First-principles data

## GaPt2Zr2(010) [C2/c], 11.2 Å slab
vdW-DF2 results
remark: doubtful: it includes the strain energy of another functional's geometry
E_surf: 1.33 J/m^2

## CsPSSe2(110) [Immm], 22.7 Å slab
SevenNet-0 (machine-learned potential) results
E_surf: 0.03 J/m^2

## AuPd(100) [Pmma], 4.7 Å slab
MS1 results
remark: doubtful: it includes the strain energy of another functional's geometry
E_surf: 1.18 J/m^2

## Al2GaTi3(100) [C2/m], 16.9 Å slab
SevenNet-0 (machine-learned potential) results
E_surf: 1.85 J/m^2

## AgYS2(11-20) [P3m1], 8.0 Å slab
r2SCAN+D3(BJ)-ATM results
E_surf: 0.77 J/m^2

## SnZr4C2Sb(11-20) [P-6m2], 8.4 Å slab
HSE results
remark: doubtful: it includes the strain energy of another functional's geometry
E_surf: 1.86 J/m^2

## ZrHf2Sc2(10-11) [R-3m], 8.2 Å slab
r²SCAN results
E_surf: 1.64 J/m^2

## NaKGe2As2(11-20) [P3m1], 7.6 Å slab
PBEsol+D3(BJ) results
remark: doubtful: it includes the strain energy of another functional's geometry
E_surf: 0.73 J/m^2